DFT results

r2SCAN predicts that Si5As3H3 (#173) has a formation energy of 0.0 eV per atom.